First-principles data

silicon (100) surface, 2×1 dimer reconstruction, with one chlorine atom on each dimer atom, SnCl4 adsorbed, 1.18 nm² cell by r²SCAN+rVV10 → shortest adsorbate–surface Sn–Cl distance (Sn of the adsorbate, Cl of the surface) 3.75 Å